First-principles data

When Ag in an interstitial position in zinc-blende aluminum phosphide (space group F-43m) is calculated with r²SCAN, the Bader charge on Ag for defect charge state q = +1 is -0.01 e.